{"formula": "CoRhBi", "sg": "P63/mmc, no. 194", "xc": "r2SCAN+rVV10", "average volume per atom [Å3/atom]": 15.7}
{"formula": "MgNiAl5", "sg": "P2/m, no. 10", "xc": "r2SCAN meta-GGA", "average volume per atom [Å3/atom]": 16.3}
{"formula": "Zr3Co3Ge2As", "sg": "P-62m, no. 189", "xc": "r2SCAN meta-GGA", "average volume per atom [Å3/atom]": 15.6}
{"formula": "Nb2OTe2", "sg": "P21/m, no. 11", "xc": "r2SCAN+rVV10", "average volume per atom [Å3/atom]": 22.6}